We ran DFT-r2SCAN on tetragonal ThPt2B2C (space group I4/mmm) and found that its heat of formation is -0.71 eV atom⁻¹.
We ran r²SCAN+rVV10 on orthorhombic RbCa2InBr6 (space group Amm2) and found that its heat of formation is -1.95 eV atom⁻¹.
We ran DFT-r2SCAN on Sr2Lu4ZnO9 (space group C2/m) and found that its heat of formation is -3.34 eV atom⁻¹.
When monoclinic Cs4PtCN2 (space group C2/m) is calculated with DFT-r2SCAN, the heat of formation is -0.38 eV atom⁻¹.
We ran DFT-HSE06 on monoclinic CrS (space group C2/c) and found that its heat of formation is -1.03 eV atom⁻¹. In experiments on it, the formation enthalpy is -155.65 kJ/mol (monoclinic, 298 K).
We ran r²SCAN+U on Li6Mn3Sn5O16 (space group P1) and found that its heat of formation is -2.04 eV atom⁻¹.
When monoclinic Ca4Mn3SnO12 (space group P2_1/c) is calculated with r²SCAN+U, the heat of formation is -2.54 eV atom⁻¹.
We ran DFT-r2SCAN on double perovskite Ca2MgTeO6 and found that its heat of formation is -2.55 eV atom⁻¹.
We ran DFT-r2SCAN on triclinic Mg2Be5Se2I10 (space group P1) and found that its heat of formation is -0.84 eV atom⁻¹.
When La8CoO (space group P-3m1) is calculated with DFT-r2SCAN, the heat of formation is -0.56 eV atom⁻¹.
We ran DFT-r2SCAN on monoclinic Sr2MgUO6 (space group C2/m) and found that its heat of formation is -3.30 eV atom⁻¹.
When hexagonal GdVC2 (space group P6_3/mmc) is calculated with DFT-r2SCAN, the heat of formation is -0.47 eV atom⁻¹.
When tetragonal Mg2NiH6 (space group I4/mmm) is calculated with DFT-r2SCAN, the heat of formation is -0.16 eV atom⁻¹.
When orthorhombic Hf3Nb6Se (space group Cmcm) is calculated with DFT-r2SCAN, the heat of formation is -0.20 eV atom⁻¹.
We ran DFT-r2SCAN on Ag2CdO4 (space group P2/c) and found that its heat of formation is -0.32 eV atom⁻¹.
When orthorhombic LaRuC2 (space group Cmcm) is calculated with DFT-r2SCAN, the heat of formation is -0.27 eV atom⁻¹.